Calculated properties

Sn2SSe, sheet / PBE0@PBE / ionization energy: 4.73 eV
Pt1 S1 Se1, two-dimensional crystal, on the lattice of SnSSe / HSE06@PBE (remark: doubtful) / ionization energy: 6.79 eV
S2 Zr1, two-dimensional crystal / HSE06@PBE / ionization energy: 6.93 eV
ordered WTe1.5S0.5, two-dimensional crystal, +1.5% biaxial strain in its plane / PBEsol (remark: doubtful) / ionization energy: 5.18 eV